DFT results

formula; space group; method; width of hyperbolic range [eV]; mean interband ε2 from 800 to 2500 nm
CaNiGe2; Cmcm; r²SCAN; 0.00; 24
Ni5Zn3; Cmmm; r²SCAN; 0.00; 52
YRuAl11; C2/m; r²SCAN; 0.00; 73
YNi2Al; R-3m; r²SCAN; 0.00; 23
Ta2Nb3B6; Cmmm; r²SCAN; 0.00; 39
BaAuGa2Sn; I4mm; r²SCAN; 0.00; 27
CaAu2; P6_3/mmc; r²SCAN; 0.00; 10
La5NbN6; C2/m; r²SCAN; 0.00; 6.9
BaAg2Sb2; P4/nmm; r2SCAN+rVV10; 0.56; 11
La4Pt2Cu5; P2/m; r²SCAN; 0.00; 39
Nb8Al; Fmmm; r²SCAN; 0.00; 84
SrRh3Si2; P6/mmm; r²SCAN; 0.00; 18